crystal  symmetry  case  method  EA [eV]
CsAuSe3  C2/c  (110) surface, 11.0 Å film  DFT-LDA  3.61